* Ta$_2$PSbS$_2$ in #8: PET-OMAD-S (machine-learned potential) volume 18.6 Å³/atom